{"compound": "Zn4S2SeTe", "space_group": "P3m1", "system": "neutral zinc monovacancy (V_Zn) (site 1 of 8), 48-atom cell, from the pure elements", "method": "r²SCAN", "energy of formation [eV]": 2.33}
{"compound": "Ti2Hf2C3N", "space_group": "R-3m", "system": "neutral hafnium monovacancy (V_Hf), 32-atom cell, from the pure elements", "method": "r²SCAN", "energy of formation [eV]": 8.55}
{"compound": "Al2NbTi5C4", "space_group": "P3m1", "system": "neutral aluminum-on-titanium antisite defect (Al_Ti) (site 3 of 5), 48-atom cell, from the pure elements", "method": "vdW-DF2", "remark": "doubtful: it includes the strain energy of another functional's geometry", "energy of formation [eV]": 1.53}
{"compound": "Y3Mg8Ca", "space_group": "P3m1", "system": "neutral yttrium monovacancy (V_Y) (next to 12 Mg and 4 Y), 36-atom cell, from the pure elements", "method": "r2SCAN+rVV10", "remark": "doubtful: it includes the strain energy of another functional's geometry", "energy of formation [eV]": 2.18}
{"compound": "Ga2BaSe2Te2", "space_group": "Cccm", "system": "neutral tellurium monovacancy (V_Te), 42-atom cell, from the pure elements", "method": "HSE", "remark": "doubtful: it includes the strain energy of another functional's geometry", "energy of formation [eV]": 2.43}
{"compound": "Ni6BSi2", "space_group": "P31m", "system": "neutral nickel monovacancy (V_Ni) (12-fold site), 27-atom cell, from the pure elements", "method": "AM05", "remark": "doubtful: it includes the strain energy of another functional's geometry", "energy of formation [eV]": 1.86}
{"compound": "Al3Fe8Sc", "space_group": "P3m1", "system": "neutral scandium-on-aluminum antisite defect (Sc_Al) (next to 3 Al, 12 Fe and 1 Sc), 36-atom cell, from the pure elements", "method": "GGA-PBEsol", "energy of formation [eV]": -0.42}
{"compound": "AuVTi2", "space_group": "P4_2/mmc", "system": "neutral vanadium monovacancy (v_V), 32-atom cell, from the pure elements", "method": "GGA-PBEsol", "remark": "doubtful", "energy of formation [eV]": 2.71}